Calculated properties

transition-state theory with Eckart tunneling on CCSD(T)//ωB97X-D3(BJ) run on gas-phase ligand exchange between GeCl4 and GeH4 to form GeHCl3 and GeH3Cl (remark: not checked against measurements; its basis overbinds saddles with such heavy atoms, so the barrier is probably too low) finished: log10 rate constant (cm3 molecule-1 s-1, 100 °C, high-P limit) = -39.8, log10 rate constant (cm3 molecule-1 s-1, 200 °C, high-P limit) = -34.1, log10 rate constant (cm3 molecule-1 s-1, 300 °C, high-P limit) = -30.4, log10 rate constant (cm3 molecule-1 s-1, 400 °C, high-P limit) = -27.7
r²SCAN+rVV10 run on one Ca atom on free-standing monolayer 1H-WSe2 with O in place of one Se of the upper face (remark: this method missed its lab check) finished: E_sheet + E_free atom − E_sheet+atom at the most stable site = 1.96 eV, energy of the transition state for crossing the sheet, with the free atom as zero = 2.62 eV, energy at the most stable site relative to bulk Ca = 0.27 eV, saddle-point energy for Ca permeation through the sheet, relative to bulk Ca = 4.86 eV, ΔE_min (ref. adatom on pristine sheet) = -0.99 eV, relative energy of the pass-through transition state (zero: adatom on pristine sheet) = 3.59 eV
DD-r²SCAN run on beta-trisilicon tetranitride, defect pair of hydrogen in an interstitial position and oxygen incorporated on the nitrogen sublattice, on the N site with 3 Si neighbours at a mean 1.74 Å, net spin 1 μB at charge -1 and 0 μB at charge -2, in a metastable form at charge -1 (remark: one charge is never the lowest (negative U); it has rearranged away from the named sites; the pair isn't bound at some charges; one vibration describes it poorly; such barriers missed their lab check, and real ones can be far lower) finished: classical e⁻ capture barrier (CCD curve crossing, q_initial = -1) = 0.05 eV, Marcus activation energy for electron capture by the defect in charge state -1 = 0.01 eV, ΔEb for h⁺ capture (Marcus), initial charge state -2 = 0.85 eV
PBEsol run on Ni replacing Cu at the (112)[1-10] STGB in θ-CuAl2, one solute atom per 0.83 nm² (remark: not checked against measurements) finished: energy change on moving the solute from a substitutional site in bulk CuAl2 to the most stable segregation site = -0.28 eV